Calculated properties

crystal & system & theory & remark & segregation energy from its most stable site in bulk Ru (negative if bound) (mean per solute atom) [eV] \\
\hline
F at the asymmetric 70° grain boundary (10 -6 -4 1)/(8 -6 -2 -9) in hcp Ru & lowest arrangement found, 1.99 solute atoms per nm² & DFT-PBEsol & not checked against measurements; the solute changed the boundary's structure & -3.20 \\